Calculated properties

[ωB97M-V//ωB97X-D3(BJ)] gaseous Pd(hfac), name: (hexafluoroacetylacetonato)palladium: Pd 4d share of the extra electron's orbital in the relaxed anion = 86 %, O 2p share of the extra electron's orbital in the relaxed anion = 6 %, C 2p share of the extra electron's orbital in the relaxed anion = 4 %, root-mean-square radius of the extra electron's orbital in the relaxed anion = 1.4 Å
[r2SCAN+rVV10//rev-vdW-DF2] ligand dissociation on Al/Ir-terminated IrAl(110) (*Ir(cyclo[CCHCHCHCH])(CO)2 → *Ir(CO)2 + *cyclo[CCHCHCHCH]) (remark: this method puts whole depositions too far uphill): reaction energy (each species adsorbed separately) = 0.57 eV
[GGA-PBEsol] (2×1)-reconstructed Ge(100) surface with each dimer capped by one OH and one H and all OH on the same side of the row, band of the scissor of CH2 bonded to C and N (mixed with the antisymmetric deformation of CH3 bonded to C; antisymmetric deformation of CH3 bonded to N; 3 modes per cell) at the reacting site after the step O-H* + Hf(NEtMe)4 → O-Hf(NEtMe)3* + HNEtMe, cell area 1.3 nm² (remark: not checked against measurements; the product may have lower forms; rough, from few k-points): infrared intensity (per cell, summed over both in-plane directions) = 14 km/mol
[RPBE on rescaled rev-vdW-DF2 geometries] substitutional Hf impurity at a lattice site 4.6 Å beneath the (110) surface of Nb (remark: the same calculation in rev-vdW-DF2 missed its lab check on pure metals): substitution energy (Hf taken from solid Hf, Nb returned to solid Nb) = 0.26 eV
[transition-state theory on r2SCAN+rVV10] bare W(110), Mo(CO)6 adsorbed on a full inhibitor layer of pyridine (bound by pyridine → C5H4N* + ½ H2; 4.7 per nm²), less one molecule per cell,, 1.48 nm² cell (remark: not checked against measurements; with estimated vibrations): Arrhenius activation energy of molecular desorption (250 °C) = 0.79 eV, log10 of the prefactor of molecular desorption in s⁻¹ (250 °C) = 16.4, log10 of the rate constant of molecular desorption in s⁻¹ (150 °C) = 7.0, log10 of the rate constant of molecular desorption in s⁻¹ (250 °C) = 8.8, log10 of the rate constant of molecular desorption in s⁻¹ (350 °C) = 10.0
[scalar-relativistic r2SCAN] single gas-phase pair of neutral He and Cl atoms, lowest electronic state found, unrestricted calculation: net number of unpaired spins (0.6 Å apart) = 1, net number of unpaired spins (0.7 Å apart) = 1, net number of unpaired spins (0.8 Å apart) = 1, net number of unpaired spins (0.9 Å apart) = 1, net number of unpaired spins (1 Å apart) = 1, net number of unpaired spins (1.1 Å apart) = 1
[HSE] 3C-SiC, Ba incorporated on the Si sublattice: emission width at 300 K (electron capture at charge +2) = 0.44 eV
[PBEsol on r2SCAN geometries] Si(111), with one H on each top Si atom, then modified (added HF: 5.2 per nm²), recoil ejection of SiF3 from the surface, kick along the outward normal to the group SiF3 as a whole, which has 1 Si-Si bond to the surface and whose Si lies 1.13 Å below the highest atom, 1.15 nm² cell at 0 K (remark: the same calculation in r2SCAN missed its lab check on differences between elements' cohesive energies): frozen-atom removal energy (to take neutral SiF3 far away with every atom frozen) = 3.48 eV
[rev-vdW-DF2//r2SCAN+rVV10] adsorbed Ga2Cl6 on hydroxylated alpha-Al2O3(0001), 15.3 bridging OH/nm², coverage 0.73 per nm², reacted: split into 2 × GaCl3 (on O), 2 Ga-Cl bonds opened (remark: not checked against measurements; other products may be lower): reactive adsorption energy from the gas (negative if exothermic) = -2.44 eV
[ωB97X-D3(BJ)] gas-phase ligand-exchange reaction MoO2F2 + Al(CH3)2Cl → MoO2ClF + Al(CH3)2F: Mo-Cl distance (new bond in the first product) = 2.24 Å, Mo-Cl Mayer bond order (new bond in the first product) = 0.99, Hirshfeld charge on the Mo in the first product = 0.99 e, Al-F distance (new bond in the second product) = 1.67 Å, Al-F Mayer bond order (new bond in the second product) = 1.06, Hirshfeld charge on the Al in the second product = 0.65 e
[r2SCAN+rVV10] Ir_2 cluster on 1L-MoTe2, adsorption only, no surface reaction (remark: this method missed its lab check; rests on an intact structure that is metastable against reacting with the surface): energy of the heaped or upright form less the flat-lying form = 0.14 eV
[scalar-relativistic r2SCAN] an isolated pair of neutral Al and In atoms, lowest electronic state found: highest occupied orbital energy (1.8 Å apart) = -5.15 eV, highest occupied orbital energy (2 Å apart) = -4.85 eV, highest occupied orbital energy (2.2 Å apart) = -4.58 eV, highest occupied orbital energy (2.4 Å apart) = -4.36 eV
[r2SCAN+rVV10] isolated Cu atom on substrate-free 1T-HfS2 single layer with a cross-layer S vacancy pair on nearest-neighbour top and bottom sites, activated state for permeation through the membrane (remark: the spin state depends on the k-mesh): Hirshfeld moment of Cu = 0.01 μB, net spin moment = 1 μB
[rev-vdW-DF2] reaction step from Al(CH3)2* and MoCl4* to Al(CH3)2Cl* and MoCl3* on the Mo(110) facet (remark: this method missed its lab check; close to its periodic image, so may depend on the cell's size; only an estimate, as no saddle converged; the top lies below the separated reactants or products): activation barrier from the separately adsorbed reactants = 0.12 eV
[r2SCAN-D4/SMD//B3LYP-D4 with no outer waters] [Ru(H2O)6]²⁺ + C3H4N2 ⇌ [Ru(C3H4N2)(H2O)5]²⁺ + H2O in water, ligand, in any protonation state: imidazole (remark: the same calculation in ωB97M-V/SMD missed its lab check; the method's mean absolute error on like measurements is 8.8 log units): log10 of the binding constant at 25 °C = 11.5
[GGA-PBEsol] Mg at the Σ5 (210)[001] symmetric tilt grain boundary in fcc Ir, one solute atom per 0.83 nm² (remark: the same calculation in r2SCAN missed its lab check): segregation energy from a substitutional site in bulk Ir (negative if bound) (most stable site) = -0.59 eV
[r2SCAN-D4//ωB97X-D3(BJ)] gas-phase dissociative electron attachment e⁻ + GeMe3(SiMe3) → GeMe3 + SiMe3⁻ (remark: not checked against measurements): thermochemical threshold energy at 0 K = 2.34 eV
[r2SCAN+rVV10] wurtzite AlN with Er on 50% of the cation sites, stress-free, one quasi-random Al24Er24N48 cell, uniform polarization reversal through the layered hexagonal structure: mean travel of the anions relative to the cations = 0.954 Å, effective charge of an anion over its travel = -3.07 e
[r²SCAN] wurtzite GaN (P63mc), In on Ga's site next to interstitial H, charge +1, Cs symmetry, local vibrational mode: the 2nd highest of 6, a bend or wag of H across its bond to N: harmonic wavenumber = 915 cm-1
[B2GP-PLYP-D3(BJ)//ωB97X-D3(BJ)] gas-phase dissociative ionization e⁻ + Ir(MeCp)(cod) → Ir(MeCp) + cod⁺ + 2 e⁻, cod: 1,5-cyclooctadiene (remark: not checked against measurements): thermochemical threshold energy at 0 K = 14.23 eV
[rev-vdW-DF2] sublimation Cu2(C9H19N2O)2(s) → Cu2(C9H19N2O)2(g) (C9H19N2O has SMILES CCOC(=NC(C)C)[N-]C(C)C), crystalline molecular solid, P21/c symmetry, primitive-cell Z = 2 (remark: this method missed its lab check on differences between like compounds; this functional's sublimation energies depend on the pseudopotentials): static sublimation energy (no vibrations) = 150.5 kJ/mol, sublimation enthalpy at 298 K = 146.3 kJ/mol, energy to separate the crystal into unrelaxed molecules = 163.2 kJ/mol, energy change of a free molecule on relaxing from its shape in the crystal = -12.7 kJ/mol
[r2SCAN+rVV10] hexafluoroacetylacetone (enol) adsorbed on α-cristobalite SiO2(101) with 2.4 OSiMe3 and 2.4 OH per nm², coverage 0.61 per nm², intact (remark: distant slab atoms move, so it may depend on the cell's size; one of several forms of this termination; at best metastable, as a reacted form is lower in r2SCAN+rVV10): deformation energy of the surface = 0.10 eV, deformation energy of the adsorbate = 0.09 eV, interaction energy of the deformed adsorbate and surface = -0.87 eV, nonlocal dispersion term of the adsorption energy = -0.50 eV
[ωB97X-D3(BJ)] gaseous CoCp(CO)(N2), name: carbonyl(cyclopentadienyl)(dinitrogen)cobalt (remark: a ground state's spin is unsure): zero-point energy = 2.788 eV
[transition-state theory on ωB97M-V//r2SCAN+rVV10] hydroxylated ZrO2 (monoclinic) (001), 7.5 bridging OH/nm^2, reaction O-Hf(NEtMe)3* + H2O → O-Hf(NEtMe)2(OH)* + HNEtMe (co-reactant's ligand exchange; following O-H* + Hf(NEtMe)4 → O-Hf(NEtMe)3* + HNEtMe; the grafted Hf is bonded to two O and one OH of the surface), 1.07 nm² surface cell (remark: r2SCAN+rVV10 missed its lab check on barriers; a higher saddle may lie on the way; the barrier may be largely the molecule's release from another site): log10 of the rate constant of crossing the barrier in s⁻¹ (from the adsorbed state, 400 °C) = 6.3
[r²SCAN] H_O (one H on an O site) in amorphous In-Ga-Zn oxide with In:Ga:Zn = 1:2:1, mean over sites, EF = E_CBM, vs. ½O2 and ½H2 (remark: a learned potential made the glass; not checked against measurements): formation energy (charge +1) = 3.19 eV
[ωB97M-V//ωB97X-D3(BJ)] gas-phase dissociation GeCl2(PMe3)⁺ → GeCl2⁺ + PMe3 (remark: not checked against measurements): dissociation energy at 0 K = 3.40 eV
[ωB97M-V//r2SCAN+rVV10] fluorinated β-Ga2O3(010) with 11.6 F/nm², reaction GaI2* + F* → Ga vacancy + GaFI2(g) at a top Ga atom (originally bonded to 3 F and 2 O), 1.37 nm² surface cell (remark: not checked against measurements; a state may be metastable; the surface is metastable, as it has a lower form): desorption energy of the etch product = 4.03 eV
[HSE06+D3(BJ)//r2SCAN+rVV10] 2-atom aluminum cluster supported on monolayer PtSe2 in the 1T phase, lowest-energy structure found, unreacted with the surface (remark: the same calculation in r2SCAN+rVV10 missed its lab check; rests on an intact structure that is metastable against reacting with the surface): binding energy per atom against isolated adatoms (positive if bound) = 0.19 eV, energy to detach one atom as an isolated adatom = 0.38 eV, binding energy per atom against free atoms (positive if bound) = 2.14 eV
[LDA + Landauer transport] the (20-23)[1-210] symmetric tilt grain boundary in hcp Ti (remark: the same calculation in r2SCAN missed its lab check; its magnetic state is unsure): specific resistance of one spin channel alone (spin up) = 3.45 fΩ m², specific resistance of one spin channel alone (spin down) = 3.45 fΩ m²
[DLPNO-CCSD(T)/CBS//B3LYP-D4 plus ωB97M-V/SMD solvation] splitting of SiF3–CH3 (a cluster mimicking low-k organosilica) at the Si–C bond by F⁻ in water, no further explicit waters, etchant at 1 mol/L, associative path (remark: this method missed its lab check; the change with temperature is unreliable; rough, as its top isn't a saddle; B3LYP-D4 and ωB97M-V disagree, so the saddle may be misplaced; with so few waters the separated reactants lie too high, so the etchant seems too reactive): log10 of the Eyring rate per bond in s⁻¹ (80 °C, 1 mol/L of etchant) = -21.6
[r²SCAN] cubic BAs (F-43m), interstitial O: Bader charge of the O atom (defect charge 0) = -1.46 e
[r²SCAN] N on O's site in amorphous In-Ga-Zn oxide (In:Ga:Zn = 1:1:4), at an O site originally bonded to Zn at 1.87 Å, Zn at 1.92 Å, Zn at 1.93 Å, In at 2.24 Å (remark: a learned potential made the glass; not checked against measurements, and a related check on crystals missed; a single hole may be bound too weakly; one site in one model; in a larger cell the conduction band may take its electrons): effective correlation energy U = 0.33 eV